Calculated properties

| compound | case | functional | remark | lowest harmonic frequency in the band [cm^-1] | harmonic frequency ω of the band's highest-frequency mode [cm^-1] |
|---|---|---|---|---|---|
| H/Si(110) (H-capped everywhere but the reacting site) | band of the bend of SiH bonded to three Si (the higher in wavenumber of 2 such; 2 modes per cell) at the reacting site after the step Si2H6(g) → SiH3* + SiH3* (at two bonded surface atoms (bare Ge and bare Ge)), simulation cell of 1.3 nm² | r2SCAN+rVV10 | the product may have lower forms | 654 | 659 |
| α-cristobalite SiO2(101) with 4.9 NH2 per nm² | band of the symmetric C-H stretch of CH3 bonded to C (3 modes per cell) at the reacting site after the step N-H* + Hf(NEtMe)4 → N-Hf(NEtMe)3* + HNEtMe, 1.6 nm² cell | r2SCAN+rVV10 | such values missed their lab check in r2SCAN+rVV10; one of several forms of this termination; the product may have lower forms | 3002 | 3008 |